DFT results

SrIrZn2 [R3m], -4.5% biaxial strain in the (0001) plane, other dimensions held / DFT (LDA) / DOS within ~0.2 eV of E$_{F}$ 0.403 states/eV per atom / average Fermi velocity 4.167 10⁵ m/s
MoRu2Ni [P-6m2] / HSEsol / Debye characteristic temperature from elastic data 465.0 K
BaZrAsPO8 [Cm], -2.4% biaxial strain in the (001) plane, other dimensions held / DFT (r2SCAN) (remark: without LO-TO splitting) / highest optical phonon frequency at Γ 1161 cm⁻¹
beta-cristobalite AlPO4 [F-43m] / RPA@r2SCAN / formation energy per atom -2.84 eV per atom; vs experimental value: AlPO4 (phase not stated): formation enthalpy = -1733.8 kJ/mol (single crystal, 298 K)
NbFeP [F-43m] / DFT (r2SCAN) / D$_{calc}$ 7.070 g/cm3 / mean nearest-neighbour distance 2.393 angstrom / unit cell dimension a 5.527 angstrom / average of the 4 shortest interatomic distances from the P site 2.393 angstrom
Ca-Mg-Cu compound Ca$_{2}$Mg$_{3}$Cu [R$\bar{3}$m, no. 166] / DFT (PBEsol) / C$_{33}$ 60.78 GPa / C$_{44}$ 20.45 GPa / Drude ħω_p (rms average over x, y and z) 5.045 eV / basal-plane Drude plasma energy ħω_p 5.104 eV / Drude ħω_p (c-axis component) 4.927 eV / mean ρ$_{0}$ × λ over crystal directions 12.96 10⁻¹⁶ Ω m²
In$_{2}$Ga$_{3}$BN$_{6}$ [Pmm2, no. 25] / DFT (r2SCAN) / D$_{calc}$ 6.374 g/cm3 / mean nearest-neighbour distance 1.936 angstrom / unit cell dimension a 3.151 angstrom / unit cell dimension b 3.152 angstrom / lattice constant c 14.00 angstrom / average of the 4 shortest interatomic distances from the N site 1.968 angstrom
V3Al [Pm-3n] / DFT (PBEsol) / formation energy per atom -0.13 eV per atom
Ru-Cu compound RuCu$_{8}$ [I4/mmm, no. 139], 12 GPa / hybrid DFT (HSE06) / atomic volume 11.4 Å^3/atom
beryllium lead sulfide Be$_{2}$PbS$_{3}$ [P$\bar{3}$m1, no. 164] / DFT (r2SCAN) / DOS within ~0.2 eV of E$_{F}$ 0.068 states/eV per atom
CoSnCl$_{5}$F [P1, no. 1] / DFT (r2SCAN) / total magnetic moment per atom 0.38 Bohr magnetons per atom
Ti-Mo-Ru compound Ti$_{2}$Mo$_{2}$Ru [I4/mmm, no. 139] / WC / DOS within ~0.2 eV of E$_{F}$ 0.496 states/eV per atom